Relaxed structures from a DFT study of interstitial N near the interface of amorphous Al2O3 on amorphous InGaZnO4

They can include metastable forms and reference structures, such as a clean host or a free molecule. Learned potentials proposed many of the starting structures, and made any amorphous part.

A periodic cell (Al52Ga20In20NO158Zn20, charge +1, net moment 2 μB), relaxed in r2SCAN:
271
Lattice="11 0 0 0 11 0 0 0 25.6374" pbc="T T T"
O 7.565 9.483 0.235
Ga 8.298 3.76 0.319
O 0.276 9.923 0.257
In 2.57 3.948 0.51
Zn 6.948 0.26 0.687
Zn 3.549 0.54 0.69
O 5.699 7.19 0.676
Ga 5.689 5.302 1.083
O 8.966 5.335 1.105
In 3.571 7.511 1.092
In 9.406 9.094 1.052
O 5.845 3.234 1.183
In 10.946 6.146 1.178
O 1.387 7.724 1.157
O 3.835 5.383 1.34
O 9.088 2.664 1.606
Zn 10.99 2.903 1.649
O 3.339 9.825 1.624
O 3.095 2.199 1.664
O 0.419 0.98 1.754
Zn 1.462 9.648 1.853
O 0.934 4.48 2.197
O 5.829 0.292 2.369
O 8.79 10.618 2.45
O 9.642 7.556 2.544
Ga 5.783 2.125 2.578
O 6.386 5.554 2.874
Zn 8.442 5.83 2.956
Ga 10.363 0.309 3.082
O 4.277 7.698 3.106
Ga 2.838 2.015 3.455
Zn 8.851 2.885 3.499
O 0.399 9.742 3.511
In 4.255 9.88 3.517
O 7.15 2.117 3.833
O 1.031 6.711 3.751
O 4.589 2.69 3.909
Zn 4.97 4.7 3.964
Ga 1.329 4.867 3.992
Ga 10.727 7.998 3.98
In 7.358 10.919 4.102
O 2.913 0.372 4.232
O 9.374 4.553 4.246
Zn 2.854 7.121 4.28
In 6.017 7.32 4.29
O 1.63 3.005 4.372
O 10.102 1.476 4.482
O 6.013 9.385 4.475
O 3.202 5.191 4.597
O 7.924 6.891 4.97
Zn 1.583 10.184 5.065
O 2.94 8.829 5.153
O 8.758 10.045 5.426
Ga 5.745 2.436 5.487
O 6.168 4.254 5.542
Zn 0.149 2.934 5.671
O 10.66 8.155 5.789
O 6.593 0.895 5.93
O 0.864 4.893 5.936
In 8.282 4.985 5.933
O 5.063 6.82 6.139
In 9.756 0.527 6.435
In 2.813 4.065 6.415
In 8.65 8.228 6.547
O 4.182 2.368 6.619
Zn 0.295 6.541 6.714
O 0.793 10.738 6.759
In 3.859 8.271 6.948
O 9.774 2.598 7.049
Zn 2.783 0.915 7.076
O 1.548 2.504 7.183
Zn 5.696 5.373 7.341
O 9.409 6.297 7.32
O 4.151 10.377 7.32
O 1.722 7.675 7.627
In 6.348 10.819 7.645
O 7.027 8.817 7.736
O 7.476 4.411 7.787
Ga 0.768 9.277 7.916
O 8.446 0.395 8.102
O 4.021 4.533 8.111
In 8.117 2.535 8.501
O 6.103 1.851 8.648
Ga 4.43 2.668 8.561
O 10.112 9.02 8.732
In 0.269 3.002 8.781
Zn 8.66 5.511 8.96
O 3.344 1.13 9.117
O 4.201 8.288 9.057
Ga 3.875 10.179 9.232
O 5.951 6.085 9.255
O 1.945 9.738 9.355
Zn 2.159 7.603 9.595
In 6.332 8.13 9.579
O 10.958 1.141 9.663
O 9.48 3.801 9.652
O 5.707 10.349 9.833
In 9.395 10.844 9.913
O 1.696 3.849 10.032
Zn 1.676 0.505 10.119
Ga 4.547 5.256 10.106
O 8.289 7.074 10.126
Ga 9.963 7.902 10.346
O 4.551 3.389 10.365
O 0.426 6.844 10.395
Zn 6.157 1.248 10.542
O 8.106 1.435 10.546
O 3.13 6.378 10.71
Ga 2.939 2.984 11.199
O 9.855 9.443 11.403
In 1.169 5.244 11.58
Zn 7.297 5.938 11.579
O 2.275 1.365 11.715
In 9.201 2.754 11.683
O 3.43 9.345 11.742
O 5.352 5.829 11.874
Ga 4.245 7.449 11.862
O 5.927 8.416 11.97
O 5.24 1.225 12.2
O 0.016 3.397 12.339
O 8.091 4.388 12.314
Zn 5.044 10.329 12.254
O 2.803 4.198 12.561
O 10.196 0.831 12.771
N 8.649 7.075 12.791
Ga 0.947 1.483 12.946
Ga 10.569 9.915 13.109
Ga 2.423 9.085 13.287
Zn 4.354 4.881 13.403
O 0.678 8.335 13.35
O 0.435 5.586 13.534
O 3.423 7.377 13.478
O 8.269 7.992 13.57
Ga 5.934 2.005 13.678
O 7.801 2.128 13.732
Ga 6.444 8.457 13.793
O 1.37 10.718 13.794
O 5.882 3.818 13.974
Al 7.74 4.045 14.019
Al 0.053 3.973 14.135
O 6.146 10.221 14.069
O 0.962 2.471 14.419
Al 0.595 6.99 14.518
O 9.552 10.039 14.634
O 9.402 3.745 14.849
In 9.263 1.128 14.903
O 7.459 5.582 15.008
O 3.105 9.266 15.068
O 4.131 5.682 15.338
Al 3.634 7.5 15.327
O 5.706 7.607 15.276
O 5.292 1.471 15.37
O 10.19 7.218 15.538
O 1.952 6.749 15.587
Al 1.885 10.432 15.599
Al 6.125 10.941 15.691
Al 5.827 5.688 15.84
O 3.055 3.403 15.853
O 0.639 4.28 16.033
Al 8.635 6.489 16.047
Al 9.836 8.949 15.991
Al 1.413 2.517 16.137
Al 2.436 5.061 16.062
O 7.763 0.317 16.249
O 2.221 0.967 16.298
Al 4.582 2.766 16.43
O 8.209 8.252 16.381
O 0.474 9.619 16.372
O 10.523 1.883 16.535
Al 9.802 3.582 16.7
O 5.747 4.099 16.779
O 5.513 9.736 16.812
Al 6.543 8.238 16.966
O 8.916 5.143 17.186
O 8.067 2.796 17.261
O 3.895 7.66 17.278
O 6.655 6.398 17.368
Al 7.277 4.314 17.641
O 2.723 10.158 17.731
Al 7.865 1.142 17.814
O 2.475 5.232 17.832
O 4.279 1.922 17.936
Al 4.174 9.293 17.871
O 1.537 2.589 18.061
Al 0.975 9.58 18.099
Al 2.619 1.026 18.159
Al 2.718 6.872 18.37
O 10.316 3.527 18.516
O 1.363 7.942 18.58
O 10.198 9.103 18.614
O 6.454 0.523 18.672
Al 10.866 1.791 18.651
Al 1.151 4.311 18.677
O 6.745 8.501 18.738
O 0.861 0.218 18.831
O 9.301 0.814 18.779
O 0.114 5.751 18.932
Al 7.202 6.784 19.168
O 7.467 4.74 19.345
Al 9.454 5.051 19.252
O 8.937 6.832 19.349
Al 10.687 7.448 19.308
Al 5.092 1.508 19.495
O 4.544 9.33 19.653
Al 9.466 10.305 19.687
Al 6.366 9.966 19.824
O 3.321 0.884 19.908
O 3.461 6.728 19.963
O 1.892 4.239 20.359
O 5.945 6.385 20.362
O 0.442 1.931 20.452
O 5.978 2.799 20.466
O 7.977 10.182 20.539
Al 0.965 0.212 20.732
Al 6.145 4.62 20.807
Al 4.842 7.759 20.768
O 5.548 0.348 20.905
O 2.047 9.761 20.863
O 9.765 4.705 20.974
O 0.092 7.482 21.038
Al 3.741 10.463 20.971
Al 2.949 5.475 21.089
O 10.431 10.395 21.112
Al 1.3 2.998 21.496
O 6.197 8.773 21.483
O 4.38 4.576 21.658
Al 6.59 1.654 21.836
Al 0.052 5.785 21.843
Al 1.65 8.181 21.796
O 3.605 8.253 22.023
O 1.823 6.288 22.176
Al 7.585 9.614 22.165
O 8.256 2.341 22.267
O 7.181 4.858 22.317
Al 8.86 4.191 22.414
O 0.996 0.491 22.548
O 2.696 2.459 22.515
O 0.452 3.988 22.655
O 3.857 10.928 22.782
Al 4.142 3.373 22.937
Al 10.605 10.256 22.894
O 6.979 0.103 23.03
O 9.059 9.083 23.015
O 5.606 2.398 23.145
O 9.783 5.938 23.121
Al 2.467 0.861 23.325
O 0.767 8.875 23.298
O 5.019 6.445 23.619
Al 6.574 5.766 23.722
Al 4.138 7.915 23.652
Al 9.275 7.466 23.782
Al 5.341 10.832 23.763
Al 8.7 1.724 23.887
O 9.998 0.539 24.21
O 9.315 3.542 24.218
O 7.575 7.171 24.209
Al 0.101 3.949 24.346
O 5.352 9.126 24.27
O 4.058 3.482 24.704
O 2.824 8.053 24.788
O 2.146 0.539 24.985
Al 5.711 2.647 25.034
Al 1.042 8.404 25.032
O 6.694 4.614 25.108
O 7.499 1.958 25.195
O 0.996 5.162 25.232
O 10.268 7.67 25.246
Al 6.551 8.224 25.218
O 5.195 0.815 25.251
O 0.594 2.591 25.359
Al 0.443 0.756 25.519

A periodic cell (Al52Ga20In20NO158Zn20, net moment 1 μB), relaxed in r2SCAN:
271
Lattice="11 0 0 0 11 0 0 0 25.6374" pbc="T T T"
O 7.588 9.48 0.223
O 0.294 9.915 0.244
Ga 8.321 3.754 0.31
In 2.59 3.944 0.495
Zn 6.95 0.249 0.674
Zn 3.561 0.534 0.668
O 5.729 7.192 0.683
In 9.425 9.086 1.05
Ga 5.709 5.3 1.087
O 8.986 5.33 1.101
In 3.594 7.509 1.082
O 1.404 7.716 1.139
O 5.855 3.22 1.186
In 10.965 6.139 1.163
O 3.853 5.382 1.324
O 3.097 2.192 1.642
O 9.103 2.662 1.607
Zn 0.008 2.889 1.637
O 3.362 9.808 1.596
O 0.423 0.965 1.741
Zn 1.483 9.64 1.839
O 0.951 4.468 2.181
O 5.845 0.279 2.358
O 9.657 7.541 2.538
O 8.814 10.591 2.47
Ga 5.821 2.111 2.587
O 6.403 5.542 2.882
Zn 8.458 5.816 2.956
Ga 10.386 0.297 3.09
O 4.304 7.684 3.102
Ga 2.852 2.009 3.435
Zn 8.87 2.871 3.505
O 0.421 9.723 3.499
In 4.291 9.868 3.49
O 1.058 6.701 3.724
O 7.182 2.082 3.838
O 4.603 2.669 3.904
Zn 4.996 4.681 3.982
Ga 1.357 4.856 3.975
Ga 10.748 7.979 3.971
In 7.387 10.908 4.129
O 2.926 0.348 4.165
O 9.363 4.547 4.255
Zn 2.876 7.112 4.274
In 6.032 7.306 4.321
O 1.642 2.991 4.36
O 10.124 1.462 4.492
O 6.04 9.37 4.463
O 3.22 5.178 4.595
O 7.933 6.889 5.011
Zn 1.619 10.179 5.04
O 2.97 8.819 5.142
Ga 5.698 2.411 5.52
O 8.771 10.061 5.486
O 6.165 4.214 5.556
Zn 0.138 2.943 5.66
O 10.668 8.129 5.774
O 6.528 0.858 5.928
O 0.866 4.889 5.903
In 8.274 4.973 5.951
O 5.065 6.8 6.167
In 2.802 4.059 6.422
In 9.777 0.547 6.486
O 4.135 2.348 6.638
In 8.682 8.235 6.609
Zn 0.295 6.519 6.714
O 0.828 10.733 6.729
O 9.715 2.639 7.021
In 3.853 8.261 6.961
Zn 2.721 0.898 7.126
O 1.504 2.523 7.187
O 9.424 6.269 7.347
O 4.118 10.359 7.345
Zn 5.678 5.382 7.408
O 1.728 7.65 7.604
In 6.314 10.786 7.655
O 7.437 4.446 7.808
O 7.02 8.781 7.779
Ga 0.763 9.252 7.867
O 8.392 0.418 8.107
O 3.998 4.525 8.125
In 8.062 2.551 8.5
Ga 4.376 2.649 8.599
O 10.065 8.979 8.583
O 6.059 1.858 8.667
In 0.224 3.029 8.789
Zn 8.643 5.514 8.988
O 3.294 1.097 9.128
O 4.182 8.267 9.066
O 1.9 9.696 9.344
Ga 3.848 10.152 9.277
O 10.929 1.072 9.431
O 5.915 6.051 9.372
Zn 2.129 7.597 9.594
In 6.298 8.133 9.644
O 9.422 3.797 9.65
O 5.705 10.339 9.8
In 9.337 10.897 9.918
O 1.62 3.894 10.038
Zn 1.592 0.46 10.092
Ga 4.45 5.227 10.159
O 8.264 7.034 10.202
Ga 9.923 7.9 10.209
O 4.433 3.354 10.394
O 0.381 6.851 10.357
Zn 6.125 1.197 10.549
O 8.082 1.493 10.573
O 3.065 6.386 10.732
Ga 2.794 2.975 11.223
O 9.765 9.415 11.252
Zn 7.116 5.925 11.502
In 1.121 5.303 11.631
O 2.094 1.362 11.666
In 9.098 2.878 11.716
O 3.462 9.339 11.746
O 5.227 5.769 11.927
Ga 4.22 7.438 11.912
O 5.963 8.322 11.959
O 5.274 1.135 12.227
O 10.885 3.547 12.328
O 8.06 4.565 12.362
Zn 5.077 10.234 12.406
O 2.733 4.174 12.583
O 10.212 0.543 12.864
Ga 0.96 1.18 13.08
Ga 10.064 9.522 13.162
Ga 2.41 9.115 13.324
Zn 4.306 4.783 13.448
N 8.589 8.026 13.382
O 0.624 8.417 13.432
O 3.319 7.383 13.474
O 0.56 5.622 13.641
Ga 6.006 1.958 13.661
O 7.896 2.165 13.684
Ga 6.735 8.359 13.812
O 5.882 3.752 13.937
O 9.2 6.979 13.909
O 1.771 10.781 13.919
Al 7.719 4.09 14.046
Al 0.05 3.994 14.109
O 6.278 10.14 14.053
O 0.852 2.414 14.378
Al 0.588 7.06 14.628
In 9.35 1.066 14.905
O 9.404 3.861 14.857
O 9.618 9.988 14.914
O 7.388 5.532 15.084
O 3.274 9.248 15.113
O 5.314 1.422 15.337
O 4.135 5.674 15.303
Al 3.681 7.501 15.306
O 5.737 7.586 15.259
O 2.01 6.789 15.637
Al 2.096 10.441 15.663
Al 6.181 10.901 15.656
O 3.065 3.408 15.792
Al 8.803 6.488 15.803
Al 5.797 5.718 15.884
O 0.671 4.268 16.02
Al 2.441 5.076 16.037
O 10.446 7.246 15.965
Al 1.415 2.525 16.096
O 7.771 0.401 16.229
O 2.286 1.02 16.332
O 8.233 8.161 16.321
Al 9.957 8.947 16.349
Al 4.601 2.759 16.377
O 0.667 9.655 16.394
O 10.535 1.916 16.551
Al 9.796 3.627 16.689
O 5.736 4.091 16.762
O 5.604 9.719 16.809
Al 6.597 8.182 16.939
O 8.934 5.214 17.152
O 8.079 2.87 17.266
O 3.944 7.661 17.296
O 6.554 6.371 17.452
Al 7.282 4.418 17.587
O 2.85 10.217 17.748
Al 7.878 1.211 17.788
O 2.5 5.235 17.818
O 4.326 1.966 17.923
Al 4.266 9.286 17.855
O 1.56 2.61 18.061
Al 1.129 9.622 18.083
Al 2.682 1.096 18.154
Al 2.739 6.882 18.343
O 10.165 9.124 18.404
O 10.339 3.56 18.501
Al 10.889 1.814 18.606
O 1.403 7.988 18.617
O 6.492 0.553 18.667
O 9.321 0.837 18.744
Al 1.17 4.325 18.653
O 6.795 8.517 18.724
O 0.894 0.223 18.823
O 0.151 5.773 18.927
Al 9.468 5.084 19.204
Al 7.224 6.794 19.162
Al 10.71 7.462 19.248
O 7.496 4.773 19.329
O 8.966 6.871 19.352
Al 5.141 1.546 19.474
Al 9.492 10.31 19.607
O 4.592 9.35 19.651
Al 6.41 9.985 19.794
O 3.364 0.939 19.905
O 3.489 6.735 19.944
O 1.911 4.243 20.344
O 0.451 1.932 20.433
O 5.984 6.411 20.392
O 6.016 2.825 20.465
O 8.024 10.187 20.509
Al 0.99 0.219 20.699
Al 6.189 4.643 20.791
Al 4.868 7.777 20.755
O 2.105 9.787 20.848
O 5.589 0.373 20.893
O 9.78 4.73 20.938
Al 3.791 10.509 20.94
O 0.111 7.525 20.99
O 10.477 10.344 21.035
Al 2.97 5.482 21.064
Al 1.307 3.006 21.471
O 6.219 8.8 21.485
O 4.398 4.587 21.655
Al 6.618 1.676 21.823
Al 0.055 5.817 21.783
Al 1.682 8.19 21.758
O 3.625 8.227 22.017
O 1.821 6.291 22.136
Al 7.617 9.631 22.136
O 8.288 2.347 22.254
O 7.214 4.856 22.317
Al 8.904 4.2 22.391
O 1.001 0.482 22.518
O 2.7 2.464 22.507
O 0.432 3.971 22.632
Al 10.626 10.241 22.843
O 3.883 10.938 22.762
Al 4.157 3.372 22.92
O 7.016 0.114 23.021
O 9.085 9.087 22.987
O 5.627 2.402 23.136
O 9.808 5.954 23.087
Al 2.475 0.854 23.298
O 0.791 8.872 23.272
O 5.049 6.446 23.648
Al 4.16 7.912 23.644
Al 6.603 5.759 23.72
Al 5.369 10.833 23.741
Al 9.296 7.471 23.762
Al 8.715 1.718 23.873
O 10.015 0.532 24.184
O 9.329 3.547 24.216
O 7.602 7.168 24.204
Al 0.118 3.937 24.328
O 5.37 9.13 24.265
O 4.075 3.478 24.691
O 2.843 8.049 24.776
O 2.157 0.529 24.96
Al 5.728 2.647 25.029
Al 1.061 8.4 25.01
O 6.711 4.608 25.113
O 5.213 0.811 25.235
O 7.518 1.956 25.188
O 1.014 5.15 25.215
O 10.286 7.668 25.229
Al 6.569 8.219 25.207
O 0.604 2.578 25.346
Al 0.452 0.744 25.498

A periodic cell (Al52Ga20In20NO158Zn20, charge -1), relaxed in r2SCAN:
271
Lattice="11 0 0 0 11 0 0 0 25.6374" pbc="T T T"
O 7.594 9.489 0.201
O 0.3 9.922 0.222
Ga 8.311 3.764 0.318
In 2.575 3.94 0.492
Zn 6.982 0.264 0.682
Zn 3.579 0.537 0.663
O 5.721 7.188 0.66
In 9.43 9.097 1.042
Ga 5.698 5.298 1.086
O 8.977 5.339 1.098
In 3.582 7.505 1.073
O 1.398 7.725 1.121
O 5.856 3.226 1.178
In 10.965 6.143 1.183
O 3.842 5.382 1.298
O 3.088 2.194 1.62
O 9.086 2.665 1.606
Zn 10.988 2.876 1.639
O 3.377 9.792 1.551
O 0.415 0.96 1.733
Zn 1.497 9.658 1.82
O 0.943 4.445 2.17
O 5.843 0.296 2.323
O 8.811 10.614 2.426
O 9.653 7.544 2.512
Ga 5.831 2.12 2.587
O 6.38 5.531 2.875
Zn 8.438 5.825 2.962
Ga 10.383 0.287 3.097
O 4.282 7.667 3.086
Ga 2.845 1.998 3.415
Zn 8.887 2.848 3.524
O 0.423 9.711 3.464
In 4.309 9.848 3.452
O 1.055 6.678 3.664
O 7.185 2.081 3.838
O 4.59 2.662 3.883
Ga 10.754 7.964 3.942
Zn 4.974 4.675 3.985
Ga 1.326 4.83 3.973
O 2.928 0.311 4.072
In 7.393 10.915 4.123
O 9.344 4.548 4.235
Zn 2.868 7.088 4.282
In 6.014 7.296 4.328
O 1.627 2.956 4.353
O 6.07 9.347 4.367
O 10.113 1.438 4.497
O 3.187 5.15 4.572
O 7.926 6.884 4.984
Zn 1.65 10.153 4.992
O 2.981 8.785 5.156
O 8.795 10.049 5.413
Ga 5.645 2.387 5.524
O 6.123 4.192 5.557
Zn 0.128 2.866 5.678
O 10.693 8.106 5.729
O 6.399 0.787 5.864
O 0.829 4.866 5.873
In 8.267 4.987 5.939
O 5.002 6.773 6.129
In 2.762 4.028 6.404
In 9.801 0.423 6.565
O 4.086 2.307 6.625
In 8.708 8.267 6.622
Zn 0.283 6.505 6.702
O 0.95 10.768 6.677
O 9.733 2.539 7.043
In 3.821 8.22 7.007
Zn 2.688 0.87 7.143
O 1.485 2.523 7.211
O 9.419 6.272 7.314
Zn 5.637 5.325 7.359
O 4.075 10.324 7.379
In 6.242 10.783 7.646
O 1.675 7.63 7.654
O 6.958 8.774 7.707
O 7.449 4.414 7.775
Ga 0.772 9.28 7.824
O 8.272 0.441 8.055
O 3.936 4.481 8.092
O 9.99 9.365 8.182
In 8.043 2.523 8.505
Ga 4.325 2.638 8.608
O 6.011 1.865 8.667
In 0.192 2.977 8.803
Zn 8.661 5.487 8.957
O 4.144 8.26 9.107
O 3.253 1.079 9.153
O 5.788 6.055 9.217
Ga 3.813 10.129 9.319
O 1.841 9.674 9.366
O 10.859 1.044 9.511
In 6.281 8.077 9.574
O 9.405 3.757 9.651
Zn 1.956 7.606 9.678
O 5.681 10.319 9.81
In 9.303 10.718 9.788
Zn 1.542 0.442 10.119
O 1.594 3.853 10.05
Ga 4.418 5.253 10.126
O 8.151 6.99 10.069
O 4.398 3.383 10.392
Zn 6.136 1.167 10.54
O 8.087 1.355 10.549
O 0.234 6.811 10.498
O 3.011 6.396 10.738
Ga 9.657 7.558 11.029
Ga 2.789 2.958 11.233
O 9.723 9.378 11.307
In 1.096 5.246 11.63
O 2.072 1.353 11.687
In 9.13 2.691 11.711
Zn 7.206 5.962 11.704
O 3.442 9.365 11.727
O 5.246 5.812 11.872
Ga 4.213 7.469 11.886
O 5.954 8.363 11.991
O 5.22 1.166 12.201
O 10.867 3.512 12.341
O 7.979 4.328 12.281
Zn 5.088 10.25 12.37
O 2.72 4.169 12.601
O 8.769 6.968 12.579
O 10.147 0.638 12.9
Ga 0.917 1.204 13.089
Ga 2.39 9.147 13.3
Ga 9.946 9.506 13.26
Zn 4.313 4.824 13.39
O 0.605 8.435 13.415
O 3.306 7.406 13.457
Ga 5.937 1.976 13.647
O 0.456 5.637 13.63
N 8.639 8.005 13.631
O 7.808 2.115 13.73
Ga 6.808 8.458 13.77
O 1.73 10.794 13.924
O 5.853 3.784 13.97
Al 7.721 4.025 14.003
Al 0.031 3.983 14.105
O 6.252 10.204 14.06
O 0.886 2.44 14.396
Al 0.646 7.073 14.585
In 9.315 1.148 14.934
O 9.394 3.745 14.856
O 7.476 5.587 14.955
O 9.642 10.097 14.994
O 3.272 9.27 15.1
O 5.782 7.622 15.239
O 5.267 1.45 15.339
O 4.161 5.708 15.285
Al 3.707 7.529 15.282
O 2.023 6.801 15.633
Al 2.088 10.455 15.653
Al 6.162 10.948 15.658
O 3.07 3.435 15.812
Al 5.856 5.74 15.789
Al 8.742 6.583 15.825
O 10.374 7.274 15.769
O 0.665 4.292 16.031
Al 2.461 5.097 16.038
Al 1.422 2.546 16.107
O 7.739 0.448 16.251
O 2.28 1.029 16.343
Al 9.971 8.974 16.335
Al 4.616 2.799 16.372
O 8.258 8.227 16.439
O 0.701 9.614 16.405
O 10.556 1.938 16.592
Al 9.813 3.653 16.694
O 5.782 4.123 16.707
O 5.595 9.756 16.809
Al 6.578 8.217 16.927
O 8.936 5.243 17.11
O 8.096 2.894 17.302
O 3.958 7.687 17.294
O 6.598 6.384 17.395
Al 7.297 4.444 17.578
Al 7.873 1.233 17.808
O 2.509 5.261 17.82
O 2.86 10.243 17.77
O 4.339 2.013 17.928
Al 4.272 9.311 17.863
O 1.574 2.637 18.073
Al 1.147 9.637 18.098
Al 2.693 1.123 18.154
Al 2.759 6.905 18.344
O 10.193 9.136 18.421
O 10.345 3.592 18.51
Al 10.89 1.835 18.592
Al 1.169 4.353 18.645
O 1.421 8.002 18.634
O 6.487 0.567 18.682
O 6.745 8.518 18.727
O 0.892 0.242 18.825
O 9.32 0.853 18.755
O 0.145 5.805 18.902
Al 7.225 6.811 19.143
Al 9.473 5.109 19.212
O 7.504 4.803 19.318
Al 10.718 7.486 19.261
O 8.966 6.895 19.353
Al 5.144 1.568 19.478
Al 9.5 10.325 19.606
O 4.585 9.373 19.663
Al 6.403 9.999 19.799
O 3.374 0.964 19.904
O 3.501 6.75 19.946
O 1.899 4.277 20.345
O 0.449 1.954 20.432
O 5.987 6.423 20.378
O 6.031 2.844 20.459
O 8.027 10.179 20.497
Al 0.983 0.242 20.7
Al 6.193 4.66 20.788
Al 4.875 7.793 20.754
O 2.1 9.811 20.846
O 5.591 0.393 20.9
O 9.789 4.75 20.939
Al 3.787 10.53 20.941
O 0.119 7.533 20.998
O 10.473 10.364 21.041
Al 2.975 5.501 21.065
Al 1.306 3.029 21.467
O 6.221 8.813 21.487
O 4.399 4.593 21.64
Al 6.623 1.692 21.822
Al 0.066 5.828 21.798
Al 1.688 8.211 21.762
O 3.625 8.251 22.011
O 1.832 6.309 22.143
Al 7.622 9.641 22.133
O 8.294 2.361 22.248
O 7.218 4.873 22.308
Al 8.907 4.219 22.392
O 1.002 0.502 22.518
O 2.702 2.48 22.495
O 0.44 3.994 22.636
Al 10.628 10.256 22.849
O 3.883 10.955 22.76
Al 4.159 3.386 22.915
O 7.019 0.124 23.013
O 9.088 9.095 22.983
O 5.633 2.424 23.127
O 9.805 5.966 23.086
Al 2.477 0.874 23.298
O 0.795 8.888 23.266
O 5.046 6.45 23.608
Al 4.159 7.917 23.636
Al 6.599 5.767 23.716
Al 5.372 10.839 23.736
Al 9.291 7.481 23.763
Al 8.72 1.737 23.87
O 10.014 0.543 24.177
O 9.328 3.562 24.209
O 7.595 7.178 24.195
Al 0.113 3.949 24.332
O 5.368 9.135 24.256
O 4.07 3.483 24.683
O 2.837 8.04 24.758
O 2.163 0.546 24.957
Al 5.727 2.655 25.024
Al 1.058 8.401 25.004
O 6.705 4.613 25.101
O 5.218 0.823 25.218
O 7.52 1.966 25.178
O 1.004 5.162 25.217
O 10.284 7.675 25.22
Al 6.567 8.23 25.205
O 0.597 2.584 25.338
Al 0.458 0.75 25.498
